- reaction of HCl with Sn(OH)F2–OSn(OH)3 (model compound for SnO2) that cleaves the Sn–O linkage in aqueous solution, microsolvated by 3 additional H2O, c(preassociated etchant) = 1 mol/L, entering ligand first adds to the metal center: ωB97M-V/C-PCM//B3LYP-D4 (remark: this method missed its lab check; the change with temperature is unreliable; the metal has fewer neighbors than in many solids, so may react far more easily than its film; the metal may hold too few waters; ωB97M-V's barriers on metals are below measured ones; forms with a further bridge, which can be much lower, were left out) log10 of the Eyring rate constant per bond (s⁻¹) at 80 °C and 1 M preassociated etchant 3.5
- aqueous cleavage of the Si-O bond of Si(OH)3-OSO2OH (a cluster model of SiO2 in sulfuric acid) by H2PO4⁻, associative attack at 1 molar etchant, with 3 more water molecules included explicitly: LC-ωPBE-D3(BJ)/SMD//B3LYP-D4 (remark: this method missed its lab check; the change with temperature is unreliable) log10 of the reaction rate per bond in 1/s from the Eyring equation at 80 °C with 1 M etchant 8.7, log10 of the reaction rate per bond in 1/s from the Eyring equation at 160 °C with 1 M etchant 9.4
- the aqueous cleavage of the Ge-O bond of Ge(OH)3-OSiH3 (a cluster model of SiGe's oxide) by acid hydrolysis with H3O⁺, 2 further explicit waters, etchant at 1 mol/L, associative path: ωB97M-V/C-PCM//B3LYP-D4 (remark: this method missed its lab check; the change with temperature is unreliable; probably too high, as the hydronium must stay beside the bond) log10 of the reaction rate per bond in 1/s from the Eyring equation at 80 °C with 1 M etchant 3.7, log10 of the reaction rate per bond in 1/s from the Eyring equation at 160 °C with 1 M etchant 3.6
- H3O⁺-assisted hydrolysis of Si(CH3)3–OH (a cluster mimicking low-k organosilica) at the Si–O bond in water, explicit solvation by 3 extra waters, 1 molar etchant, direct channel, not via an adduct: r2SCAN-D4/SMD//B3LYP-D4 (remark: this method missed its lab check; the change with temperature is unreliable; a lower path may exist; probably too high, as the hydronium must stay beside the bond) log10 of the reaction rate per bond in 1/s from the Eyring equation at 80 °C with 1 M etchant 0.8, log10 of the reaction rate per bond in 1/s from the Eyring equation at 160 °C with 1 M etchant 1.7
- breaking of the Si–H bond in SiF3-H by aqueous NH2O⁻, associative attack at 1 molar etchant, with 3 more water molecules included explicitly: LC-ωPBE-D3(BJ)/SMD//B3LYP-D4 (remark: this method missed its lab check; the change with temperature is unreliable) log10 of the reaction rate per bond in 1/s from the Eyring equation at 80 °C with 1 M etchant 5.8
- Si–O bond cleavage by HF in the low-k organosilicate cluster model Si(CH3)(OH)2-OSiH3 in aqueous solution, associative attack at 1 molar etchant, with 4 more water molecules included explicitly: LC-ωPBE-D3(BJ)/SMD//B3LYP-D4 (remark: this method missed its lab check; the change with temperature is unreliable) log10 of the reaction rate per bond in 1/s from the Eyring equation at 80 °C with 1 M etchant 0.7
- NH3-mediated Si–N bond cleavage in the SiF3-NHSiH3 cluster model of SiN_x in water, associative attack at 1 molar etchant, with 3 more water molecules included explicitly: LC-ωPBE-D3(BJ)/SMD//B3LYP-D4 (remark: this method missed its lab check; the change with temperature is unreliable; ωB97M-V's Si-N barriers are far below those from measured etch rates) log10 of the reaction rate per bond in 1/s from the Eyring equation at 80 °C with 1 M etchant 5.0
- H3O⁺-assisted hydrolysis of Si(CH3)(OH)2–OSiH3 (a cluster mimicking low-k organosilica) at the Si–O bond in water, no added explicit water, 1 mol L⁻¹ etchant, associative reaction path: ωB97M-V/C-PCM//B3LYP-D4 (remark: this method missed its lab check; the change with temperature is unreliable; with so few waters the barrier may be far off) log10 of the reaction rate per bond in 1/s from the Eyring equation at 80 °C with 1 M etchant 4.7, log10 of the reaction rate per bond in 1/s from the Eyring equation at 160 °C with 1 M etchant 6.2
- the aqueous cleavage of the Sn-O bond of Sn(OH)2F-OSn(OH)3 (a cluster model of SnO2) by acid hydrolysis with H3O⁺, 3 further explicit waters, etchant at 1 mol/L, hydrolysis: ωB97M-V/C-PCM//B3LYP-D4 (remark: this method missed its lab check; the change with temperature is unreliable; the metal has fewer neighbors than in many solids, so may react far more easily than its film; the metal may hold too few waters; ωB97M-V's barriers on metals are below measured ones; forms with a further bridge, which can be much lower, were left out) log10 of the reaction rate per bond in 1/s from the Eyring equation at 80 °C with 1 M etchant 4.9, log10 of the reaction rate per bond in 1/s from the Eyring equation at 160 °C with 1 M etchant 6.3
- Ge-Sn oxidation reaction of Ge(OH)3-SnH3 (a molecular model of GeSn) with aqueous peroxyacetic acid, 3 additional explicit water molecules, 1 M etchant, stepwise oxidation: LC-ωPBE-D3(BJ)/SMD//B3LYP-D4 (remark: this method missed its lab check; the change with temperature is unreliable) log10 of the reaction rate per bond in 1/s from the Eyring equation at 80 °C with 1 M etchant -6.3
- Si-Si bond cleavage in Si(SiH3)F2-SiH3 (a cluster model of silicon) by HF2⁻ in aqueous solution, A-type (associative) path, +1 explicit H2O, 1 M etchant: r2SCAN-D4/SMD//B3LYP-D4 (remark: this method missed its lab check; the change with temperature is unreliable; with so few waters the barrier may be far off) log10 of the reaction rate per bond in 1/s from the Eyring equation at 80 °C with 1 M etchant 4.0
- Ta–N bond cleavage in TaO(OH)2-NHTaO(OH)2 (a cluster model of an oxidized tantalum nitride surface) by OH⁻ in aqueous solution, explicit solvation by 3 extra waters, 1 molar etchant, hydrolytic mechanism: r2SCAN-D4/SMD//B3LYP-D4 (remark: this method missed its lab check; the change with temperature is unreliable; the metal has fewer neighbors than in many solids, so may react far more easily than its film; the metal may hold too few waters; ωB97M-V's barriers on metals are below measured ones; forms with a further bridge, which can be much lower, were left out) log10 of the reaction rate per bond in 1/s from the Eyring equation at 80 °C with 1 M etchant 7.3
- the aqueous cleavage of the Ge-Ge bond of GeH-Ge at a corner of a ten-atom cage cut from germanium and capped with H, as on a (111) face (a cluster model of germanium) by OH⁻, 3 further explicit waters, etchant at 1 mol/L, direct path with no adduct: PBE0-D3(BJ)/SMD//B3LYP-D4 (remark: this method missed its lab check; the change with temperature is unreliable; ωB97M-V's barriers for Ge and SiGe are far above those from measured etch rates) log10 of the reaction rate per bond in 1/s from the Eyring equation at 80 °C with 1 M etchant -7.0
- OH⁻ attack on the Si-O bond of Si(OH)3-OH in water, associative attack at 1 molar etchant, with 6 more water molecules included explicitly: ωB97M-V/C-PCM//B3LYP-D4 (remark: this method missed its lab check; the change with temperature is unreliable) log10 of the reaction rate per bond in 1/s from the Eyring equation at 80 °C with 1 M etchant 4.7
- reaction in water in which H2O2, acting with the F⁻ anion, oxidizes the Si–Ge bond of SiH(GeH3)(OH)-GeH3 (a molecular model of SiGe), 1 mol dm⁻³ preassociated etchant, 3 further water molecules treated explicitly, oxidation in more than one elementary step: PBE0-D3(BJ)/SMD//B3LYP-D4 (remark: this method missed its lab check; the change with temperature is unreliable; ωB97M-V's barriers for Ge and SiGe are far above those from measured etch rates) log10 of the Eyring rate constant per bond (s⁻¹) at 80 °C and 1 M preassociated etchant 2.6
- the aqueous cleavage of the Si-N bond of Si(OH)2F-NHSiH3 (a cluster model of silicon nitride) by two HF, 3 further explicit waters, etchant at 1 mol/L, its parts already together, associative path: ωB97M-V/C-PCM//B3LYP-D4 (remark: this method missed its lab check; the change with temperature is unreliable; ωB97M-V's Si-N barriers are far below those from measured etch rates) log10 of the Eyring rate constant per bond (s⁻¹) at 80 °C and 1 M preassociated etchant 4.6
- the aqueous cleavage of the Sn-O bond of SnF3-OSn(OH)3 (a cluster model of SnO2) by HF with H3O⁺, 3 further explicit waters, etchant at 1 mol/L, its parts already together, a path on which the metal first binds the new group: r2SCAN-D4/SMD//B3LYP-D4 (remark: this method missed its lab check; the change with temperature is unreliable; the metal has fewer neighbors than in many solids, so may react far more easily than its film; the metal may hold too few waters; ωB97M-V's barriers on metals are below measured ones; forms with a further bridge, which can be much lower, were left out) log10 of the Eyring rate constant per bond (s⁻¹) at 80 °C and 1 M preassociated etchant 3.8
- aqueous cleavage of the Si-H bond of SiH2(NH2)-H (a cluster model of hydrogen-rich nitride or polysilazane) by F⁻, associative attack at 1 molar etchant, with 3 more water molecules included explicitly: DLPNO-CCSD(T)/CBS//B3LYP-D4 plus ωB97M-V/SMD solvation (remark: this method missed its lab check; the change with temperature is unreliable) log10 of the reaction rate per bond in 1/s from the Eyring equation at 80 °C with 1 M etchant 0.3
- F⁻-induced Si–Ge bond scission in the SiGe model cluster SiH2F-GeH3 in water, associative attack at 1 molar etchant, with 3 more water molecules included explicitly: DLPNO-CCSD(T)/CBS//B3LYP-D4 plus ωB97M-V/SMD solvation (remark: this method missed its lab check; the change with temperature is unreliable; ωB97M-V's barriers for Ge and SiGe are far above those from measured etch rates) log10 of the reaction rate per bond in 1/s from the Eyring equation at 80 °C with 1 M etchant 6.3
- aqueous cleavage of the Ge-Ge bond of Ge(OH)2-Ge on an edge of a ten-atom cage cut from germanium and capped with H, as on a (100) face (a cluster model of germanium) by F⁻, associative attack at 1 molar etchant, with 3 more water molecules included explicitly: r2SCAN-D4/SMD//B3LYP-D4 (remark: this method missed its lab check; the change with temperature is unreliable; ωB97M-V's barriers for Ge and SiGe are far above those from measured etch rates) log10 of the reaction rate per bond in 1/s from the Eyring equation at 80 °C with 1 M etchant -3.6
- H3O⁺-assisted cleavage of the Si–N bond of Si(OH)F2-NHSiH3 (a Si3N4 model cluster) by H3PO4 in water, 3 extra explicit H2O, [preassociated etchant] = 1 M, associative mechanism: LC-ωPBE-D3(BJ)/SMD//B3LYP-D4 (remark: this method missed its lab check; the change with temperature is unreliable; ωB97M-V's Si-N barriers are far below those from measured etch rates) log10 of the Eyring rate constant per bond (s⁻¹) at 80 °C and 1 M preassociated etchant 2.9, log10 of the Eyring rate constant per bond (s⁻¹) at 160 °C and 1 M preassociated etchant 2.8
- oxidation of the Si–C bond in Si(OSiH3)2(OH)-CH3 (a cluster model of a low-k organosilicate dielectric) by aqueous H2O2, 3 additional explicit water molecules, 1 M etchant, stepwise oxidation: PBE0-D3(BJ)/SMD//B3LYP-D4 (remark: this method missed its lab check; the change with temperature is unreliable) log10 of the reaction rate per bond in 1/s from the Eyring equation at 80 °C with 1 M etchant -12.9
- aqueous cleavage of the Si-As bond of SiF3-AsH2 (a cluster model of arsenic-doped silicon) by F⁻, associative attack at 1 molar etchant, with 3 more water molecules included explicitly: LC-ωPBE-D3(BJ)/SMD//B3LYP-D4 (remark: this method missed its lab check; the change with temperature is unreliable) log10 of the reaction rate per bond in 1/s from the Eyring equation at 80 °C with 1 M etchant 4.5
- Si–N bond cleavage in Si(CH3)3-NHSiH3 (SiCN cluster model) by HF with HCl in aqueous solution, explicit solvation by 3 extra waters, 1 molar etchant in preassociated form, direct channel, not via an adduct: r2SCAN-D4/SMD//B3LYP-D4 (remark: this method missed its lab check; the change with temperature is unreliable; ωB97M-V's Si-N barriers are far below those from measured etch rates) log10 of the Eyring rate constant per bond (s⁻¹) at 80 °C and 1 M preassociated etchant 7.0
- reaction of HCl with Zr(OH)F2–OZr(OH)3 (model compound for ZrO2) that cleaves the Zr–O linkage in aqueous solution, microsolvated by 3 additional H2O, c(preassociated etchant) = 1 mol/L, entering ligand first adds to the metal center: LC-ωPBE-D3(BJ)/SMD//B3LYP-D4 (remark: this method missed its lab check; the change with temperature is unreliable; the metal has fewer neighbors than in many solids, so may react far more easily than its film; the metal may hold too few waters; ωB97M-V's barriers on metals are below measured ones; forms with a further bridge, which can be much lower, were left out) log10 of the Eyring rate constant per bond (s⁻¹) at 80 °C and 1 M preassociated etchant 4.9
- SiH(GeH3)2-H + H2O2 + HF in water, oxidation at the Si-H bond (cluster model of SiGe), 1 mol dm⁻³ preassociated etchant, 3 further water molecules treated explicitly, oxidation in more than one elementary step: r2SCAN-D4/SMD//B3LYP-D4 (remark: this method missed its lab check; the change with temperature is unreliable) log10 of the Eyring rate constant per bond (s⁻¹) at 80 °C and 1 M preassociated etchant -7.5
- solution-phase oxidation of the Ge-Ge linkage of Ge(GeH3)3-GeH3 (a molecular cluster representing germanium) by CH3C(O)OOH together with HF in water, one-step oxidation mechanism, with 3 additional explicit waters, etchant as a preformed complex at 1 M: PBE0-D3(BJ)/SMD//B3LYP-D4 (remark: this method missed its lab check; the change with temperature is unreliable; B3LYP-D4 and ωB97M-V disagree, so the saddle may be misplaced; ωB97M-V's barriers for Ge and SiGe are far above those from measured etch rates) log10 of the Eyring rate constant per bond (s⁻¹) at 80 °C and 1 M preassociated etchant -7.9
- Si-O bond rupture in the Si(CH2CH2CF3)(OH)2-OSiH3 model cluster by HF2⁻(aq), representing a low-k film or a silane monolayer, associative attack at 1 molar etchant, with 3 more water molecules included explicitly: LC-ωPBE-D3(BJ)/SMD//B3LYP-D4 (remark: this method missed its lab check; the change with temperature is unreliable) log10 of the reaction rate per bond in 1/s from the Eyring equation at 80 °C with 1 M etchant 2.2
- Ge–H bond of the Ge cluster Ge(GeH3)3–H oxidized by aqueous H2O2 in the presence of NH3, one-step oxidation mechanism, with 3 additional explicit waters, etchant as a preformed complex at 1 M: r2SCAN-D4/SMD//B3LYP-D4 (remark: this method missed its lab check; the change with temperature is unreliable; ωB97M-V's barriers for Ge and SiGe are far above those from measured etch rates) log10 of the Eyring rate constant per bond (s⁻¹) at 80 °C and 1 M preassociated etchant -1.5
- Si-O acid hydrolysis step in wet etching of Zr silicate with aqueous H3O⁺ (cluster model SiF3-OZr(OH)3), associative attack at 1 molar etchant, with 3 more water molecules included explicitly: PBE0-D3(BJ)/SMD//B3LYP-D4 (remark: this method missed its lab check; the change with temperature is unreliable; the metal has fewer neighbors than in many solids, so may react far more easily than its film; the metal may hold too few waters; forms with a further bridge, which can be much lower, were left out) log10 of the reaction rate per bond in 1/s from the Eyring equation at 80 °C with 1 M etchant 4.0, log10 of the reaction rate per bond in 1/s from the Eyring equation at 160 °C with 1 M etchant 5.1
- Si–N bond cleavage in the silicon nitride cluster model Si(NH2)(OH)2-NHSiH3 by HF with HCl in aqueous solution, 3 extra explicit H2O, [preassociated etchant] = 1 M, associative mechanism: ωB97M-V/C-PCM//B3LYP-D4 (remark: this method missed its lab check; the change with temperature is unreliable; probably overstates the barrier, as another protonated group would leave first; rough, as its top isn't a saddle; ωB97M-V's Si-N barriers are far below those from measured etch rates) log10 of the Eyring rate constant per bond (s⁻¹) at 80 °C and 1 M preassociated etchant 9.7
- H3O⁺-assisted hydrolysis of Si(CH3)(OH)2–CH3 (a cluster mimicking low-k organosilica) at the Si–C bond in water, reactants plus 3 explicit H2O, etchant conc. 1 M, dissociative mechanism: LC-ωPBE-D3(BJ)/SMD//B3LYP-D4 (remark: this method missed its lab check; the change with temperature is unreliable; probably too high, as the hydronium must stay beside the bond) log10 of the reaction rate per bond in 1/s from the Eyring equation at 80 °C with 1 M etchant -13.2, log10 of the reaction rate per bond in 1/s from the Eyring equation at 160 °C with 1 M etchant -10.2